Calculated properties

crystal; symmetry; system; theory; volume per atom [A^3/atom]
InNb5; P4/mmm; +2.4% biaxial strain parallel to (001); PBEsol; 18.5
CN2Zr4; I4/mmm; -; rev-vdW-DF2; 14.1
AgLi3Lu3Zn2; P-62m; -; MS-B86bl; 20.4
As3Ga2Na6P; Cm; -; r²SCAN+D4; 23.5